Calculations on TaNS (C2/m) with r2SCAN yield a ΔE_f of -1.00 eV atom⁻¹.